HfNiAs₂, (100)-oriented slab, approximately 10 Å thick, indexed in the ordered unit cell, with Bi on the outermost As sites
functional: hybrid DFT (HSE06)
work function: 3.97 eV

L10 IrTa (110), thickness t = 8.1 Å
functional: r²SCAN+SOC
work function: 4.69 eV

Fe2Pt3 (space group Fdd2), (010) surface, 12.9 Å film
functional: hybrid DFT (HSE06)
remark: doubtful: the cells may be in different spin or electronic states, so their differences needn't come from the stated change
work function: 4.44 eV

GaAu₂Te₃ (010) (space group Cc, no. 9), thickness t = 13.1 Å
functional: WC
work function: 4.83 eV

Ga₂Mn₂Si (0001) (space group P3̄m1, no. 164), thickness t = 10.0 Å
functional: r²SCAN+rVV10
work function: 4.42 eV

Sr₆Sb₃O₂ (101) (space group I4/mmm, no. 139), thickness t = 4.9 Å
functional: DFT-PBEsol
work function: 2.95 eV

AmP (space group Fm-3m), (001) surface, 11.2 Å film
functional: DFT-PBEsol
work function: 3.74 eV

InAgIrMg (110) (space group F4̄3m, no. 216), thickness t = 6.8 Å
functional: DFT (r2SCAN)
work function: 4.35 eV